Calculated properties

Within PBE0-D3(BJ)/SMD//B3LYP-D4, the aqueous cleavage of the Si-Si bond of Si(OH)3-Si(SiH3)2GeH3 (a cluster model of SiGe) by HF2⁻ (3 further explicit waters, etchant at 1 mol/L, associative path) (remark: this method missed its lab check; the change with temperature is unreliable) is found to have a log10(k_Eyring/s⁻¹) per bond at 80 °C with 1 mol/L etchant of 4.7.
Within harmonic transition-state theory on optB88-vdW//rev-vdW-DF2, the reaction TaI₅* + H* -> TaI₄* + HI* on aluminum-terminated Al₃Ta(110) precovered with 17.2 H/nm² (1.4 nm² surface supercell) (remark: the same calculation in rev-vdW-DF2 missed its lab check on clean surfaces' barriers; the surface itself rearranges; it may split as it lands; the barrier may be too high, as the path starts above the reactants' lowest state; the layer rearranges into a higher form than its reference, and a lower one may exist; the search may have missed a lower arrangement of the layer; may include a further rebuilding of the surface; the path's real top is probably higher; only an estimate, as no saddle converged; may be too fast, as any rise to the separated fragments isn't counted) is found to have a log10 of the site-normalized forward rate constant in s⁻¹ at unit coverages, 200 °C of -20.9, a log10 of the site-normalized forward rate constant in s⁻¹ at unit coverages, 300 °C of -14.9 and a log10 of the site-normalized forward rate constant in s⁻¹ at unit coverages, 400 °C of -10.7.
Within HSE06 on r2SCAN geometries, an In atom (bonded to 4 O at 1.99 to 2.18 Å) in In₂O₃ (amorphous) (quenched structure 5, no defects) (remark: such values missed their lab check, which had only other elements; a learned potential made the glass) is found to have a ¹¹⁵In nuclear quadrupole coupling constant (C_Q) of -292 MHz.
AlEt3 adsorbed on bare monoclinic HfO2(001) (associative (non-dissociative) adsorption at 0.95 nm⁻²) was studied in HSE06-D3//r2SCAN+rVV10 (remark: not checked against measurements; counts from the monomer, though the vapour can be largely dimers; the surface is metastable, as it has a lower form; at best metastable, as a reacted form is lower in r2SCAN+rVV10), where its adsorption energy E_ads (negative = exothermic) equals -2.82 eV.
CH₃CH(CH₃)OH* → CH₃CH(CH₃)O* + H* on Ru(0001) precovered with 4.9 C₂H₅/nm² (1.02 nm² surface supercell) was studied in rev-vdW-DF2 (remark: the layer has a lower arrangement that the search missed; the search may have missed a lower arrangement of the layer), where its O-H bond length in the transition state (breaking bond) equals 1.38 Å, its ν_imag of the transition state (magnitude, slab frozen) equals 1130 1/cm, its Q_ads^TS (Bader, net) equals -0.35 e and its ΔZPE‡ (forward) equals -0.22 eV.
Co replacing Al at the θ-CuAl₂(001)/WC-type TaN(0001) coincidence interface (Al-terminated CuAl₂, N-terminated TaN) (area per solute 1.08 nm², supercell with 3:15 surface cells, rotation angle 15°, in-plane strains in TaN of 0.1% and -3.7%) was studied in DFT-PBEsol (remark: not checked against measurements; an idealized interface, with no sites tried inside the TaN), where its energy of the solute at its most stable segregation site minus that on a substitutional site in bulk CuAl₂ equals -1.27 eV.
The reaction Ga* + 3 F* + 3 Hhfac(g) → Ga vacancy + Ga(hfac)3(g) + 3 HF(g) at a top Ga atom (originally bonded to 6 F) on GaF₃(011̄2) surface at a six-coordinate site (surface unit cell of 2.01 nm²) was studied in r2SCAN+rVV10 (remark: this method missed its lab check on which materials etch), where its overall reaction energy, normalized per atom removed equals 3.07 eV.
An O atom (bonded to 3 Ga; 2.65 Å from the defect) at interstitial H (charge -1; as H on metal; nearest metals Ga at 1.6 Å, Ga at 2.5 Å, Ga at 3.0 Å, Ga at 3.2 Å and Ga at 3.3 Å) in amorphous Ga2O3 was studied in DFT-r2SCAN (remark: such values missed their lab check; a learned potential made the glass; usually not the lowest form at this charge; includes a lasting rearrangement of the glass), where its C_Q(¹⁷O) equals 4.95 MHz and its quadrupolar asymmetry parameter ηQ equals 0.58.
Within RPBE on rescaled r2SCAN geometries, an isolated [100] nanowire with a diameter of 0.47 nm, made of dinickel silicide (Ni₂Si) in No. 62 (periodic Ni₅Si₃ cell of 8 atoms, current parallel to the wire, at 300 K) (remark: not checked against measurements; functionals differ widely on its moments) is found to have a G_ball of 1.55 G₀, a specific ballistic conductance Gb/A of 0.667 ×10¹⁵ S/m², a ballistic conductance per area normalized to the bulk value of 1.01, a conductivity relative to bulk at the same constant relaxation time of 0.712 and a relative contribution of the majority spin channel to the total ballistic conductance of 46 %.
The reaction In-O-H* + Ti(OMe)4 → In-O-Ti(OMe)3* + MeOH (next cycle's ligand exchange; following O-H* + InMe3 → O-InMe2* + CH4 and then O-InMe2* + H2O → O-InMe(OH)* + CH4 and then O-InMe(OH)* + H2O → O-In(OH)2* + CH4; the grafted In is bonded to one O and one OH of the surface) on SiO₂(101) (α-cristobalite, 4.9 single silanols/nm²) (1.63 nm² surface cell) was studied in r2SCAN+rVV10 (remark: the starting surface has a lower form), where its ΔE_ZPE for the forward barrier from the adsorbed state equals -0.13 eV, its ZPE correction to the TS energy (relative to separated reactants) equals -0.05 eV, its ZPE correction to E_ads (before reaction) equals 0.08 eV and its change in zero-point energy from isolated reactants to isolated products equals 0.00 eV.
w-ZnS:Ca with Ca at 41.7% of cation sites (cell and ions relaxed to zero stress, one Zn₂₈Ca₂₀S₄₈ SQS cell, single ferroelectric domain) was studied in DFT (LDA) (remark: not checked against measurements; uncertain, as one strain is very soft), where its d33 equals 57.7 pm/V, its d31 equals -25.9 pm/V and its d15 equals -6.3 pm/V.
Within r2SCAN ΔSCF on r2SCAN+rVV10 geometries, a surface Zr atom (bonded to 5 O, and to C of the adsorbate; 1.0 Å below the adsorbate-free surface's top heavy atom) beside reacted CF2 (split into CF (on O and Zr) and F (on Zr)) on ZrO₂(1̄11) (monoclinic, clean surface) (surface concentration Γ = 0.75 nm⁻²) (remark: its lab check passed, but had no case like this; other products may be lower; less sure for a transition metal in a compound) is found to have a zirconium 3d5/2 core-electron binding energy shift (ΔCEBE) from the same level in the substrate of -0.06 eV, an initial-state term of ΔEB(Zr 3d5/2) relative to the substrate line of -0.11 eV and a final-state term of ΔEB(Zr 3d5/2) relative to the substrate peak of 0.05 eV.
A complex of Be replacing Si and Ti replacing Si in 4H-carborundum (most stable geometry for each charge state) was studied in DFT-HSE06 (remark: the spin is unsure; not checked against measurements), where its change in defect formation energy at -1.5% volumetric strain under hydrostatic deformation, charge state 0 equals 85 meV, its change in defect formation energy at +1.5% volumetric strain under hydrostatic deformation, charge state 0 equals -91 meV, its ΔE_form (-2% biaxial strain, (001) plane, q = 0) equals 217 meV, its ΔE_form (+2% biaxial strain, (001) plane, q = 0) equals -366 meV, its ΔE_form (-1% strain, uniaxial stress ∥ [100], q = 0, most stable orientation) equals 26 meV and its ΔE_form (+1% strain, uniaxial stress ∥ [100], q = 0, most stable orientation) equals -82 meV.
A K interstitial in c-boron nitride was studied in DD-RSH-CAM (remark: the guest may have taken a host atom's site; this charge state isn't settled), where its d_min(K–N), q = -2 equals 2.01 Å and its d_min(K–N), q = -3 equals 2.01 Å.
The band of the S-C stretch of CH2 bonded to C and S (one mode per cell) at the reacting site after the step EtSH → SEt* + H* (EtSH dissociates at a bond to H) on pristine Co(0001) slab (0.8 nm² supercell) was studied in r2SCAN+rVV10 (remark: the product may have lower forms), where its bond length averaged over the stretching bonds equals 1.850 Å and its Cartesian force constant of the bonded pair projected onto the bond axis equals 7.3 eV/Å².
Within DFT-HSE06, the nitrogen vacancy with added fluorine near the interface of pseudomorphic Al₀.₂₅Ga₀.₇₅N on GaN(0001) (1.0 Å into the Al0.25Ga0.75N from interface 1, the Ga face, (0001), of GaN against Al0.25Ga0.75N) (remark: one site in one model) is found to have a net spin polarization N↑ − N↓ in charge state +2 of 0.00 Bohr magnetons, a shortest interatomic distance from the F atom to a bonded neighbour, Ga, charge state +2 of 2.194 Å and a Q(F) from IAO analysis, charge state +2 of -0.44 e.
the aqueous cleavage of the Sc-O bond of ScF2(H2O)-OSc(OH)2(H2O) (a cluster model of Sc2O3) by OH⁻ (3 further explicit waters, etchant at 1 mol/L, hydrolysis) was studied in LC-ωPBE-D3(BJ)/SMD//B3LYP-D4 (remark: this method missed its lab check; includes the metal's uptake of water; the metal may hold too few waters; forms with a further bridge, which can be much lower, were left out), where its relative free energy of the transition state with respect to the separated reactants, Sc-O scission and H transfer at 25 °C equals -55.6 kJ mol⁻¹ and its ΔG(separated reactants → product complex) at 25 °C equals -69.1 kJ mol⁻¹.
Within DFT-r2SCAN, vanadium replacing Al in Al₃Ni₂ in No. 164 (most stable of the symmetry-inequivalent sites) is found to have a V Bader charge of 1.07 e, a local magnetic moment on V of 1.11 Bohr magnetons, a relaxation volume ΔV_rel of 1.1 Å³, a shortest V-Ni interatomic distance of 2.41 Å and a shortest V-Al interatomic distance of 2.88 Å.
Within DFT (LDA), m-phase ZrO₂ (P21/c) containing lanthanum at 6.25% and tantalum at 6.25% of all cations (-2% biaxial strain relative to the polar phase's (001) plane, lowest-energy orientation for this phase, one Zr₂₈La₂Ta₂O₆₄ SQS cell) (remark: not checked against measurements) is found to have an energy relative to the polar orthorhombic Pca2_1 film of -6.4 meV per formula unit.
Within RPBE, a single Al adatom on bare TaC(100) (remark: the same calculation in r2SCAN+rVV10 missed its lab check on metal adatoms) is found to have an adsorption energy relative to the free atom (negative = bound) of -2.618 eV.
Within B3LYP-D4/C-PCM, the third intermediate in the aqueous cleavage of the Si-O bond of Si(OH)3-OAs(OH)2 (a cluster model of arsenic-doped oxide) by HF with HCl (3 further explicit waters, etchant at 1 mol/L, its parts already together, associative path; at this point: adduct) is found to have a silicon–oxygen separation along the bond to the leaving group of 1.851 Å, an internuclear separation R(Si–F) of the new bond of 1.704 Å and an angle between the newly bound group and the leaving group at the reaction center of 178 degrees.
Within DFT-r2SCAN, the (101̄0) surface of titanium diboride (TiB₂) in No. 191 (AlB₂ structure type, 15.7 Å relaxed slab, surface cell 1×1, cleavage spacing 0.87 Å, B/Ti terminated faces, at the B-terminated surface the B atom lying 0.55 Å below the outermost atom) (remark: r2SCAN probably overstates the clean faces' magnetism) is found to have a vertical shift from the bulk lattice site (positive towards the vacuum) of 0.07 Å, an in-plane displacement from the bulk position of 0.00 Å, a Bader effective charge Q of 0.28 e and a nearest-neighbour B-B distance of 1.608 Å.
Within RPBE, N diffusion along the coincidence interface between Cu (111) and the Ta-terminated (0001) face of WC-type TaN (4:3 surface unit cells, twist angle 30°, in-plane strain in TaN of -0.6% and -0.6%) (remark: the same calculation in r2SCAN missed its lab check; an idealized interface) is found to have an activation energy for migration of interstitial N along [1̄01] of 0.72 eV and an activation energy for migration of interstitial N along [12̄1] of 0.72 eV.
The reaction Si-Si + H2 → Si-H + H-Si of one molecule with one Si-Si bond in silicon-rich hydrogenated amorphous silicon nitride (SiN:H) with 13% H (modelled as Si52N56H16) (at one 2.37 Å bond picked as typical, with the attacked Si bonded to 2 N and 2 Si, and the leaving Si to 1 H, 2 N and 1 Si at angles of 100°, 114° and 119° to the bond, at the transition state) was studied in r2SCAN+rVV10 (remark: the glass is a bond-switching model; other bonds change too; the highest of 2 saddles; a higher saddle may lie on the way), where its Bader charge on the attacked Si atom equals 1.73 e, its Bader effective charge of the departing Si atom equals 2.81 e, its partial charge (Bader) on the attacking H of the molecule equals -0.78 e and its Bader charge of the transferred hydrogen equals -0.51 e.
Within ωB97X-D3(BJ), the transition state of the gas-phase ligand exchange MoCp2Cl2 + AlCl3 → MoCpCl3 + AlCpCl2 (triplet PES, step 1/2) is found to have a distance between the Al and C atoms that become bonded in the reaction of 2.14 Å and a Mayer bond order for the aluminum–carbon bond established in the course of the reaction of 0.63.
One impact of a neutral 25 eV F atom on Br-Si(100)(2×1) with one Si-Br bond on each dimer atom (normal incidence, impact parameter 0.93 Å to Br (2.1 Å above the top) and 0.70 Å to Si (at the top), slab at 0 K, depths below the host's highest atom, negative above it) was studied in r2SCAN molecular dynamics (remark: one trajectory, not a mean), where its rise in potential energy 561.2 fs into the simulation equals 9.45 eV.
Within LAK on r2SCAN geometries, a Zn atom (bonded to 3 O and 1 H; to 4 O without the defect; 1.81 Å from the defect) at interstitial H (charge -1; as H on metal; nearest metals Zn at 1.7 Å, Zn at 1.8 Å, Zn at 2.8 Å, Zn at 3.0 Å and In at 3.0 Å) in amorphous mixed oxide of indium, gallium and zinc in the atomic proportions 1:1:2 (remark: such values missed their lab check; a learned potential made the glass; usually not the lowest form at this charge) is found to have a ⁶⁷Zn quadrupolar coupling constant C_Q of 17.8 MHz.
TS(CuI + SiHCl₃ → Cu(SiCl₃) + HI, gas-phase silylation) (singlet pathway) was studied in ωB97X-D3(BJ), where its d(Cu–I) of the breaking bond equals 2.42 Å, its Mayer bond order of the scissile copper–iodine bond equals 0.92, its d(H–Si) of the breaking bond equals 2.41 Å, its Mayer bond order of the scissile hydrogen–silicon bond equals 0.13, its r(Cu–Si) for the bond being formed equals 2.27 Å and its Mayer bond order of the forming Cu-Si bond equals 0.80.
Within PBEsol on r2SCAN+rVV10 geometries, a wurtzite Al₀.₇₅Y₀.₂₅N(0001) film sandwiched between Zr-terminated ZrN(111) electrodes under short-circuit conditions (film thickness 8 cation planes, less abundant cation ordered in zigzag chains, rock-salt-structured ZrN strained in-plane to match the film, atomically sharp interfaces, single-domain state) (remark: the same calculation in HSE06 missed its lab check; carriers spilled into the film in r2SCAN+rVV10, so barriers and fields reflect a pinned band edge, not the interface) is found to have an EC − EF at the interface that the polarisation points away from of -0.55 eV, an electron Schottky barrier height with polarization pointing toward the interface of 0.99 eV, a hole SBH at the interface on the tail side of the polarization vector of 3.27 eV and a φBp at the interface where P points from the film into the electrode of 1.72 eV.
The nearest metal to an H on metal at an O vacancy holding one H (charge +1) in amorphous indium-gallium oxide (2:1 In:Ga) was studied in r2SCAN ΔSCF (remark: not checked against measurements; a learned potential made the glass; without the cell's charged background, about 0.2 eV higher per unit of positive charge; some sites aren't minima in HSE06; some sites include a lasting rearrangement of the glass), where its Ga 2p core-level shift (CLS) averaged over 14 Ga sites and referenced to the mean Ga binding energy in the defect-free film equals 0.13 eV, its minimum Ga 2p core-level binding-energy shift over 14 Ga sites (relative to the Ga mean in the defect-free film) equals -0.31 eV, its ΔBE(Ga 2p) relative to the Ga mean in the defect-free film (max of 14 Ga sites) equals 0.52 eV, its mean Ga 2p binding-energy shift of the 7 sites coordinated by 3 O and 1 H, referenced to the mean for Ga in the defect-free film equals 0.23 eV and its mean Ga 2p binding-energy shift of the 6 sites coordinated by 4 O and 1 H, referenced to the mean for Ga in the defect-free film equals 0.10 eV.
P trapped at a vacancy of Ta in TaN in P-62m (the lowest of the inequivalent Ta sites) was studied in DFT-r2SCAN (remark: not checked against measurements; the small cell strains the interstitial, raising its energy; includes the vacancy's move to another kind of site), where its log10 of the vacancy concentration per host atom required to trap 50% of the P at 100 °C equals -49.0, its log10 of the vacancy concentration per host atom required to trap 50% of the P at 400 °C equals -27.2 and its log10 of the vacancy concentration per host atom required to trap 50% of the P at 800 °C equals -17.0.
A complex of Mg replacing Al and Si replacing Al in sapphire (aluminum(III) oxide) (charge +1, spin 1/2, about C1 symmetry, nucleus: Al with 6 O at 1.83 to 2.05 Å, 2.05 Å from the atom with the most spin) was studied in r2SCAN on HSE06 geometries (remark: the isotropic part lacks core polarization), where its isotropic ²⁷Al HFCC equals -8.58 MHz and its ²⁷Al anisotropic hyperfine constant b (A∥ = a + 2b) equals 0.58 MHz.